DFT results

r²SCAN+rVV10 predicts that O2 adsorbed on fluorinated hexagonal La2O3(0001) with 15.0 F per nm² (undissociated, 0.83 molecules/nm²) (remark: one of several forms of this termination; the surface is metastable, as it has a lower form) has a shortest interfacial O-La bond, adsorbate O to substrate La of 3.03 angstrom and a largest change in d(O–O) from the free to the adsorbed molecule of -0.001 angstrom.